formula  space group  system  theory  remark  result
K3MgZn2Sb3O12  C2  -  r²SCAN  -  calculated direct gap E_g,dir 2.749 eV
Pt3Cu4  R3m  -  EAM (force field)  -  lowest zone-centre optic mode frequency (negative when imaginary) 32.01 cm⁻¹
Ru6CuRhAl16  C2/m  biaxially strained by +1% in the (001) plane  r²SCAN  -  volume per atom 14 A^3/atom
Mn2CoPtNi2  P4mm  -  PBEsol  -  volume per atom 12 A^3/atom
YHfNi2  P4/mmm  keeping the YHfIr2 lattice  SOGGA  -  N(E) within ~0.2 eV of E_F 0.703 states/eV per atom; average band velocity magnitude at E_F 3.981 10⁵ m/s
Li2CdGeS3Se  Cm  -  PBEsol  -  bulk modulus K 42 GPa
Ru2RhNiAl4  P4mm  -  PET-OMat-S (machine-learned potential)  -  G_VRH 99.96 GPa; Young's modulus (Voigt–Reuss–Hill average) 253.3 GPa; C11 287.1 GPa; C12 130.1 GPa; C13 121.7 GPa; C33 311.0 GPa
HfZrNiCo  F-43m  -  r²SCAN  doubtful: a missing or small moment may come from starting with too little spin, or none  C44 43.48 GPa